Computed values

compound; space group; case; functional; result
CCoZr; No. 189; -; HSE12s; theoretical band gap 0.00 eV
CdPSSe2; No. 12; nanosheet, 1 monolayer; HSE06+D3; "⟨d_NN⟩ 2.233 Å; distance between the outermost atomic planes 3.580 Å; unit cell dimension a 6.369 Å; b 11.26 Å"